HfO2 in Pca21, Mg on Hf's site next to Mg on Hf's site, charge -1, spin 1/2, about C1 symmetry, nucleus: Mg with 6 O at 2.05 to 2.30 Å, part of the defect, 3.19 Å from the atom with the most spin / DFT-HSE06 (remark: this charge is never the stable one; the electron may be partly the host's own) / CQ(²⁵Mg): -7.82 MHz / ηQ: 0.58 / site spin magnetisation (Voronoi-cell integration): 0.009 electrons / integrated p spin density inside the atomic PAW sphere: 0.001 electrons / d-orbital spin population in the atom's PAW sphere: 0.001 electrons